First-principles data

* wurtzite-structure GaN with 25% of its cation sites occupied by Y, zero external stress, single Ga36Y12N48 SQS cell, lowest-lying free (unconstrained) switching path found, 48-f.u. cell: r2SCAN+rVV10 transition-state cell volume normalized per cation site 26.13 Å3, c/a ratio at the transition state 1.602, theoretical energy gap (at the transition state) 1.87 eV
* amorphous In-Ga-Zn oxide (In:Ga:Zn = 1:4:1), In atom (bonded to 6 O; 2.50 Å from the defect) at interstitial H (charge +1; as a hydroxyl; nearest metals In at 2.5 Å, In at 2.7 Å, Ga at 3.0 Å, In at 3.2 Å and In at 3.3 Å): DFT (r2SCAN) (remark: not checked against measurements; a learned potential made the glass; without the cell's charged background, about 0.2 eV higher per unit of positive charge; with the core hole its sign may differ) In 1s BE shift (initial state only) vs. mean In BE of the defect-free film -0.33 eV, In 1s binding energy shift without final-state effects, relative to the same atom in the absence of the defect 0.10 eV
* CdSe in No. 186, four-layer ABC-stacked (cubic) inclusion on (0001), for the two interfaces together: HSE06 on r2SCAN geometries (remark: not checked against measurements) planar fault energy 2.0 mJ/m²
* gaseous PO2Cl, name: chlorodioxophosphorus: ωB97M-V//ωB97X-D3(BJ) O 2p character of the orbital vacated on vertical ionization 75 %, Cl 3p character of the orbital vacated on vertical ionization 23 %, RMS radius of the orbital vacated by vertical ionization 1.8 angstrom
* Ir in No. 225, freestanding nanowire (growth direction [111], diameter 0.57 nm), 12 atoms/cell, 300 K, I ∥ wire axis: PBEsol on rescaled r2SCAN geometries (remark: not checked against measurements; functionals differ widely on its moments; very sensitive to the Fermi level) ballistic conductance at E − EF = -0.2 eV 2.45 G₀, ballistic conductance at E − EF = -0.1 eV 2.21 G₀, ballistic conductance at E − EF = +0.1 eV 3.53 G₀, ballistic conductance at E − EF = +0.2 eV 4.29 G₀
* Ruddlesden-Popper Sr2TiO4 with 2 La and 2 Na substituting for Sr per 4 formula units, lowest arrangement found, stress-free, space group Cmm2, the ideal Ruddlesden-Popper cell's axes a ≤ b: r2SCAN+rVV10 (remark: not checked against measurements; the cell is polar, so this may be a frozen ferroelectric's response; includes local shifts around the defects) ionic polarisation (point-charge model, formal valences) 6.5 μC cm⁻²
* amorphous oxide with a metal composition of In:Ga:Zn = 3:1:2, In atom (with a share of the trapped electrons; neighbours O at 2.23, 2.25, 2.28 and 2.30 Å; nearest metal Zn at 3.10 Å; 1.66 Å from the defect) at an O vacancy holding one H (charge -1; as H on metal; the missing O was bonded to 3 In and 1 Zn; nearest metals In at 1.7 Å, In at 2.1 Å, In at 2.5 Å, In at 2.7 Å and Zn at 3.7 Å): r2SCAN ΔSCF (remark: not checked against measurements; a learned potential made the glass; it may ionize in a larger cell; metals trap two of the electrons, and in HSE06 such forms are almost never as stable as charge +1; without the cell's charged background, about 0.2 eV higher per unit of positive charge) In 3d chemical shift in binding energy, referenced to the average of all In sites in the defect-free film -0.45 eV
* CH2C adsorbed on Co/Si-terminated CoSi2(110): rev-vdW-DF2 nearest-neighbour C_ads–Si_surf distance 1.90 angstrom, nearest-neighbour C_ads–Co_surf distance 1.99 angstrom, adsorbate C–C bond length 1.41 angstrom, C–H bond distance in the adsorbate 1.09 angstrom
* intermediate of the gas-phase ligand exchange Cu(acac)2 + AlH(CH3)2 → CuH(acac) + Al(acac)(CH3)2, doublet, with both the old and the new bonds; acac: acetylacetonate: ωB97M-V//ωB97X-D3(BJ) (remark: not checked against measurements) enthalpy minus the summed enthalpies of the isolated reactants, all at 298 K -126.0 kJ/mol
* amorphous oxide with a metal composition of In:Ga:Zn = 1:1:2, O atom (bonded to 1 In, 1 Ga and 1 Zn at 1.88 to 2.13 Å), defect-free, melt-quenched sample 1: HSE06 on r2SCAN geometries (remark: such values missed their lab check; a learned potential made the glass; the sign means little, as η is near 1) ¹⁷O quadrupolar coupling constant C_Q 2.68 MHz
* AlSb in No. 216, Mg incorporated on the Al sublattice (Mg_Al): r2SCAN+rVV10 Bader charge on Mg for defect charge state q = -1 1.55 e
* reaction Si(CH3)2(N(C(CH3)(NCH(CH3)2))(CH(CH3)2))* → iPr-amd* + Si(CH3)2* on Cu(111), iPr-amd: N,N'-diisopropylacetamidinate: rev-vdW-DF2 N–Si distance in the transition state, breaking bond 2.79 angstrom, magnitude of the imaginary vibrational wavenumber at the saddle point, slab kept rigid 122 cm^-1, net adsorbate charge at the transition state from Bader analysis -0.18 e, ΔZPE‡ (forward) -0.06 eV
* monoclinic ZrO2 in No. 14, defect pair of the H interstitial and Si incorporated on the Zr sublattice (H_i–Si_Zr), charge +1, C1 symmetry, local vibrational mode: the 4th highest of 6, mainly a stretch of O-Si: DFT (r2SCAN) (remark: its lab check passed, but had no case like this) vibrational frequency in the harmonic approximation 882 cm^-1, harmonic vibrational frequency with silicon-30 substituted for the defect's silicon-28 atom 877 cm^-1, harmonic frequency ω with an O atom 1.64 Å away from the defect's Si labeled as ¹⁸O instead of ¹⁶O 851 cm^-1
* Cu2O(100) with 5.6 bridging OH per nm² (a model of copper's native oxide), carrying the product of O-H* + RuO4 → O-RuO3(OH)*, reaction RuO3(OH)* + H2 → (RuO3(OH)·H2)* (with its H-H bond parted), 1.43 nm² supercell: r2SCAN+rVV10 (remark: the precursor's own reaction is doubtful) length of the new H-O bond in the product (shorter of two) 0.96 Å, length of the new H-O bond in the product (longer of two) 0.97 Å
* gaseous CoF2, name: cobalt difluoride: ωB97X-D3(BJ) distance between the central Co atom and a coordinating F atom 1.741 angstrom, ∠F–Co–F 180 deg
* amorphous oxide with a metal composition of In:Ga:Zn = 2:2:1, O atom (bonded to 4 In; 3.73 Å from the defect) at interstitial H (charge +1; as a hydroxyl; nearest metals Ga at 2.5 Å, Ga at 2.5 Å, In at 2.6 Å, Ga at 2.7 Å and In at 3.1 Å): DFT (r2SCAN) (remark: not checked against measurements; a learned potential made the glass; without the cell's charged background, about 0.2 eV higher per unit of positive charge; with the core hole its sign may differ) O 1s BE shift (initial state only) vs. mean O BE of the defect-free film 0.49 eV, O 1s binding energy shift without final-state effects, relative to the same atom in the absence of the defect 0.05 eV
* 2H-WSe2, Ce incorporated on the W sublattice (Ce_W): r2SCAN+rVV10 nearest-neighbour Ce–Se distance, charge state -1 2.71 angstrom, off-centre displacement of the Ce atom at charge -1 0.02 angstrom
* ZnGaInO4 in No. 10, defect pair of a Zn antisite on the Ga site and a Ga antisite on the Zn site (Zn_Ga–Ga_Zn), ordered-cation model, ground-state structure for each q: HSEsol (remark: not checked against measurements) defect relaxation volume for q = 0 0.4 Å3, formation energy sensitivity to equibiaxial tensile strain in the (001) plane for the defect with charge 0, ∂E_form/∂ε 9 meV/%, ∂E_form/∂ε for [100] uniaxial loading with free lateral relaxation, tensile strain positive, charge 0 16 meV/%
* the intermediate in the aqueous cleavage of the Ga-O bond of Ga(OH)2(H2O)-OGa(OH)2(H2O) (a cluster model of Ga2O3) by F⁻, 3 further explicit waters, etchant at 1 mol/L, a path on which the metal first binds the new group; at this point: with the bond whole and a new group other than water on the metal: ωB97M-V/SMD//B3LYP-D4 Wiberg bond index of the Ga–O bond to the leaving group 0.51, IAO charge on the central Ga atom 1.41 e, IAO charge on the leaving O -0.84 e, bond order (Wiberg) of the new Ga–F linkage 0.57
* monoclinic (P21/c) HfO2 with Si on 6.25% of the cation sites, clamped to the polar phase's (111) plane at +1% biaxial strain, in its own lowest orientation, one quasi-random Hf30Si2O64 cell: DFT (PBEsol) (remark: not checked against measurements; the monoclinic phase is strongly distorted) shortest pseudocubic lattice parameter 5.032 angstrom, intermediate-length cell edge in the pseudocubic setting 5.147 angstrom, long-axis lattice parameter of the pseudocubic cell 5.388 angstrom
* the gas-phase dissociation TiCp(OH)2 → TiCp(OH) + OH: r2SCAN-D4//ωB97X-D3(BJ) (remark: not checked against measurements) BDE at 0 K 4.90 eV
* slab model of the monoclinic Hf0.5Zr0.5O2 (011) surface (P21/c, free-standing, 8 cation layers), 38 Å² in-plane cell with alternate Hf and Zr layers, 3 O removed and 3 NH substituted at each of the two surfaces: one-shot HSE06 on r2SCAN+rVV10 orbitals and geometries (remark: this method missed its lab check; sensitive to the arrangement of H; the k-mesh can miss a band edge) ionisation potential from the bulk valence band maximum at the higher-vacuum-level face 6.38 eV, ionization energy from the bulk VBM at the surface with the lower vacuum level 6.35 eV
* gaseous Nb(NEt2)5: PBE0-D3(BJ) dipole moment of the molecule, μ 0.67 D, energy of the highest occupied molecular orbital -5.35 eV, theoretical HOMO-LUMO energy gap 4.72 eV, E_ZPE 1830.8 kJ/mol, standard entropy S° at 298 K 881 J/(mol K), strongest infrared absorption peak, harmonic wavenumber 2996 cm^-1
* diamond cubic Si, defect pair of the H interstitial and substitutional Ag (H_i–Ag_Si), charge -1, spin 1/2, about Cs symmetry, nucleus: H with 1 Si at 1.55 Å and 1 Ag at 1.76 Å, part of the defect, 2.92 Å from the atom with the most spin: hybrid DFT (HSE06) (remark: not fully relaxed) ¹H A-tensor principal component of least magnitude 0.31 MHz, ¹H principal hyperfine coupling constant (intermediate in magnitude) 0.81 MHz, largest-magnitude eigenvalue of A(¹H) -4.06 MHz